Calculated properties

HSE06 on r2SCAN geometries predicts that a Zn atom (bonded to 4 O at 1.94 to 2.07 Å) in amorphous ternary oxide containing indium and zinc in a mole ratio of 5 to 1 (pristine, quenched model 3) (remark: such values missed their lab check; a learned potential made the glass) has a ⁶⁷Zn quadrupolar coupling constant C_Q of -14.5 MHz. RPBE on r2SCAN geometries predicts that an additional magnesium atom in the amorphous ZrB$_{2}$ matrix (geometry-optimized from the largest cavities, site average) (remark: the same calculation in r2SCAN missed its lab check; a learned potential made the glass; single hops understate the barrier to diffusion) has a lowest single-hop migration barrier of 2.49 eV and an E$_{sol}$ at the saddle point of the easiest hop, referenced to bulk Mg of 3.70 eV. HSE06 hybrid DFT gives an O vacancy near the interface of amorphous Al2O3 on β-Ga2O3(-201) (0.7 Å into the amorphous Al2O3 from interface 2) (remark: one site in one model; shallow levels aren't counted; a lower structure may be missing) a preferred charge state for Fermi level at VBM (β-Ga$_{2}$O$_{3}$) of 2 e and a stable charge state q for E$_{F}$ at conduction-band minimum of β-Ga$_{2}$O$_{3}$ of 0.00 e. rev-vdW-DF2 gives the reaction Rh(CH2CHCH2)(CO)2* → Rh(CO)2* + CH2CHCH2* on Rh(211) precovered with 1.9 CH2CHCH2 per nm² (1.07 nm² cell) (remark: this method missed its lab check on clean surfaces' barriers; the layer rearranges into a higher form than its reference, and a lower one may exist; the clean surface was searched harder than the layer; the clean surface's value is doubtful) an E$_{TS}$(covered) − E$_{TS}$(clean), both relative to the gas phase of 0.78 eV. r2SCAN+rVV10//rev-vdW-DF2 predicts that the reaction CH3CH2OH* → CH2CH2OH* + H* on Ru(0001) precovered with 1.9 chd per nm² (1.59 nm² cell, chd: 1,3-cyclohexadiene) (remark: not checked against measurements) has a reaction energy for separately adsorbed reactants and products of -0.25 eV. binary-encounter-Bethe (BEB) theory on G0W0 levels//ωB97X-D3(BJ) gives gaseous WHF4 (name: tetrafluorohydridotungsten) (remark: not checked against measurements) a maximum of the total ionization cross section σ$_{ion}$(E) for electron collisions of 9.40 Å² and an electron impact energy at maximum σ$_{ion}$ of 108 eV. HSE06 hybrid DFT predicts that the N-Na pair (N$_{O}$–Na$_{Mg}$) in rock-salt magnesium oxide (charge +3, spin 1/2, about C1 symmetry, nucleus: O with 1 N at 1.37 Å and 6 Mg at 2.18 to 2.47 Å, 1.37 Å from the atom with the most spin) has an integrated p spin density inside the atomic PAW sphere of 0.115 electrons. HSE06 hybrid DFT gives a C vacancy near the interface of Al2O3 on 4H-SiC(0001) (4.0 Å into the 4H-SiC from interface 1, the Si face, (0001), of 4H-SiC against Al2O3, at a site bonded to 4 Si) (remark: one site in one model) a total spin magnetic moment (q = 0) of 0.00 μB and a shortest Si–Si internuclear distance across the vacancy with defect charge q = 0 of 2.66 Å. r2SCAN meta-GGA predicts that a Ga atom (neighbours O at 1.85, 1.87 and 1.90 Å; nearest metal Ga at 3.23 Å; 2.91 Å from the defect) with the most spin in its sphere at an O vacancy holding one H (charge 0; as H on metal; the missing O was bonded to 2 In, 1 Ga and 1 Zn; nearest metals In at 1.9 Å, In at 2.5 Å, Zn at 2.6 Å, Ga at 2.9 Å and Zn at 3.4 Å) in reduced-density amorphous InGaZnO$_{4}$ (ρ = 4.75 g cm⁻³) (remark: a learned potential made the glass; it may ionize in a larger cell; this form is never the stable one in HSE06) has a s-like net spin within the atom's PAW radius of 0.127 electrons, a p component of the local spin magnetization in the PAW sphere of 0.079 electrons and a d-orbital spin population in the atom's PAW sphere of 0.005 electrons. LC-ωPBE-D3(BJ)/SMD//B3LYP-D4 predicts that aqueous Si-Cl scission on post-halogen-etch Si (Si(SiH$_{3}$)$_{3}$-Cl cluster) with F⁻ as the attacking species (6 added explicit waters, c(etchant) = 1 mol/L, along the associative path) (remark: this method missed its lab check; no saddle was found, so a constrained structure stands in for it) has a relative free energy of TS2 at 25 °C (Si-Cl cleavage, separated reactants taken as zero) of -16.0 kJ mol⁻¹. PBEsol on r2SCAN geometries predicts that Ge_Ni in a-Ni$_{50}$Zr$_{50}$ (unweighted average over sites) (remark: not checked against measurements; a learned potential made the glass; only 2 sites gave a value) has a site-substitution energy against elemental bulk Ge and Ni of -0.60 eV. r2SCAN+rVV10 gives the band of the rock of CH2 bonded to C and N (mixed with the rock of CH3 bonded to C; the lower in wavenumber of 2 such; 2 modes per cell) at the reacting site after the step Ge-H* + Hf(NEtMe)4 → Ge-Hf(NEtMe)3* + HNEtMe on H-terminated Ge(100)-(2×1) (one H per dimer atom) (1.3 nm² surface cell) (remark: not checked against measurements; the product may have lower forms) a per-cell infrared absorption intensity for light polarized normal to the surface of 0.5 km/mol. r2SCAN meta-GGA gives the recoil ejection of AlF from the surface of fluorinated α-Al2O3(0001), with 15.3 bridging F per nm², then modified (O replaced by 2 F: 2.9 per nm²) (AlF recoiling as a unit along the outward normal, bound to the surface by 5 Al–F bonds, its Al initially 1.35 Å below the uppermost atom, 1.37 nm² supercell at 0 K) a mean aluminum-fluorine bond length to the surface before the kick of 1.87 Å, an intragroup Al-F bond length before the kick of 1.65 Å, a total QTAIM charge of the group prior to recoil of 1.71 e, a Bader charge on the kicked Al atom before the kick of 2.55 e and a mean Bader charge on the bonded F neighbors before the kick of -0.86 e. r2SCAN+rVV10 gives the band of the Si-H stretch of SiH bonded to three Si (2 modes per cell) beside the reacting site before the step SiH2Cl2(g) → SiH2Cl* + Cl* (at two bonded surface atoms (bare Ge and bare Ge)) on otherwise H-covered Si(110) (1.3 nm² cell) a bond length averaged over the stretching bonds of 1.496 Å and an axial component of the bond's Cartesian interatomic force constant of 15.7 eV/Å². DD-RSH-CAM predicts that a Se dopant on an O site in YAG garnet has a closest selenium–aluminum distance, charge state 0 of 2.20 Å and a displacement of Se from the lattice site in charge state 0 of 0.31 Å. PBEsol on HSE06 geometries gives the Ge-S pair (Ge$_{C}$–S$_{C}$) in diamond (carbon) (charge -1, spin 1/2, about Cs symmetry, nucleus: C with 4 C at 1.51 to 1.59 Å, 4.17 Å from the atom with the most spin, mean of 2 alike) an isotropic ¹³C hyperfine coupling constant of 23.3 MHz, a b(¹³C) (where A∥ = a + 2b) of -0.30 MHz and a net spin within the atom's Voronoi cell of 0.014 electrons. rev-vdW-DF2 gives an ordered monolayer of the aminosilane C15H33NSi (O-H* + R-SiMe2(NMe2) → O-SiMe2R* + HNMe2, R = undec-10-enyl) on OH-terminated 4H-SiC(0001), one OH per outermost Si atom (3.05 molecules per square nanometre, with 1 in the computational cell) (remark: not checked against measurements; on the hexagonally stacked one of this polytype's two terraces; the reference surface relaxed to a lower form) an energy change per molecule on reaction of the gas with the uncoated surface (negative if energy is released) of -0.85 eV and a SAM formation energy per area vs the unfunctionalized surface and gas-phase precursor (favorable when negative) of -2.6 eV/nm². rev-vdW-DF2 gives an adlayer of C$_{2}$H$_{5}$ on the Al termination of Ni$_{2}$Al$_{3}$(10$\bar{1}$1) (supercell area of 1.21 nm²) a Φ(θ = 4.1 nm⁻²) of 4.20 eV, a Δq$_{Bader}$ per adsorbate (mean, negative for electron gain) at 4.1 nm⁻² of -0.73 e, a Φ(θ = 5.0 nm⁻²) of 4.07 eV, a Δq$_{Bader}$ per adsorbate (mean, negative for electron gain) at 5.0 nm⁻² of -0.72 e, a Φ(θ = 5.8 nm⁻²) of 4.17 eV and a Δq$_{Bader}$ per adsorbate (mean, negative for electron gain) at 5.8 nm⁻² of -0.71 e. HSE06 hybrid DFT predicts that interstitial Ti in zinc-blende GaAs in F-43m (charge +1, spin 3/2, about Td symmetry, nucleus: Ga with 4 As at 2.45 to 2.46 Å, 4.71 Å from the atom with the most spin, mean of 12 alike) has a net spin within the atom's Voronoi cell of 0.007 electrons, a spin-up minus spin-down s occupation in the atom's PAW sphere of 0.001 electrons and a d-orbital spin population in the atom's PAW sphere of 0.002 electrons. rev-vdW-DF2 predicts that the band of the antisymmetric Hf-Cl stretch of Cl bonded to Hf (2 modes per cell) at the reacting site after the step O-H* + HfCl4 → O-HfCl3* + HCl on (0001) surface of β-Si$_{3}$N$_{4}$ bearing 6.0 OH and 6.0 NH per square nanometer (1.5 nm² surface cell) (remark: not checked against measurements; the product may have lower forms; less sure, as it couples to atoms that were held) has a per-cell infrared absorption intensity for light polarized normal to the surface of 10 km/mol. r2SCAN on r2SCAN+rVV10 geometries gives silicon-doped γ-InSe, R3m, with Si substituting for 6.25% of the In atoms (1.1×10²¹ /cm³) (layered bulk, q = 0 dopants in a periodic supercell, site adjacent to 3 Se and 1 In on the +z side of its layer, cell fixed at the host r2SCAN+rVV10 lattice, dopant site 3m, spin-orbit coupling not included) (remark: the same calculation in HSE06 missed its lab check; another form is close in energy, and other methods may prefer it) a calculated ΔE$_{g}$ on doping (host-like band edges) of -0.255 eV. HSE06 (relaxed in HSE06) gives hydrogen interstitial defect in amorphous In-Sn-Zn oxide of metal composition In:Sn:Zn = 1:1:1 (remark: a learned potential made the glass; not checked against measurements) a standard deviation among sites of the lowest single-hop oxygen-to-oxygen proton hopping barrier, charge state +1 of 0.26 eV. HSE06 ΔSCF on r2SCAN+rVV10 geometries gives a surface O atom (bonded to H and 2 Zr; donating an H bond to O; 0.2 Å below the adsorbate-free surface's top heavy atom) beside the adsorbed product of the step O-HfCl3* + H2O → O-HfCl2(OH)* + HCl (earlier: HfCl4 binds at O-H and loses Cl as HCl) on hydroxylated monoclinic ZrO2(001), with 7.5 bridging OH per nm² (coverage 0.93 per nm²) (remark: its lab check passed, but had no case like this; the product may have lower forms) an O 1s binding energy (referenced to the vacuum level of the adsorbate-free surface, calibrated to one measured line) of 536.12 eV and an O 1s BE shift from the substrate signal of 1.07 eV. r2SCAN+rVV10 predicts that a ZrSSe (S-Zr-Se from the bottom) on PtSe$_{2}$ bilayer sliding from AbC AcB to AbC BaC stacking (stacking sequence read from the bottom up, capital letters denote anions, lattice-matched by strain) (remark: not checked against measurements) has a lattice constant of 3.709 Å, a biaxial strain ε applied to the PtSe$_{2}$ layer of 0.59 %, an in-plane biaxial strain of the ZrSSe (S-Zr-Se, bottom to top) layer of -0.65 %, an unsigned potential step across a free-standing ZrSSe layer on this lattice of 0.059 V, a change in the electrostatic potential step (top vacuum minus bottom vacuum) of -92.1 mV and a 2D ferroelectric polarization (half the magnitude of the out-of-plane dipole change per area on switching) of 0.408 pC/m.